Computed values

LDA run on rutile VO2 (P42/mnm), (100) slab, film thickness 11.3 Å finished: work function = 6.03 eV; vs experimental value: VO2 (P21/c): work function 4.81 eV